formula & space group & case & functional & theoretical band-gap energy [eV] & experimental value \\
\hline
ZrSe₃ & P2₁/m & (001) in-plane biaxial strain of +3% & HSE06+D3(BJ) & 1.09 & unstrained ZrSe3 (ZrSe3 type, P21/m): optical gap = 1.25 eV \\
SrAuSb & Amm2 & - & AM05 & 0.00 & - \\
MgZn₄S₃Te₂ & Imm2 & +2% [100] uniaxial strain & RS-DDH & 2.25 & - \\
Rb₂GaF₅ & P4/mmm & - & hybrid DFT (HSE06) & 7.84 & - \\